Calculated properties

At the rev-vdW-DF2 level, HCOOH* → HCOO* + H* on Ru(10-15) precovered with 1.2 dmpd nm⁻² (1.69 nm² cell, dmpd: 2,4-dimethylpentadienyl) (remark: this method missed its lab check on clean surfaces' barriers; the clean surface's cell may differ in width) shows an energy of the transition state less that on the clean surface, both relative to the gas of -0.05 eV.
According to RPBE//rev-vdW-DF2, the reaction Ni(PF3)4* → Ni(PF3)3* + PF3* on Ni/Si-terminated NiSi(111) precovered with 2.6 H per nm² (1.54 nm² cell) (remark: the clean surface was searched harder than the layer) has an energy of the transition state less that on the clean surface, both relative to the gas of -0.18 eV.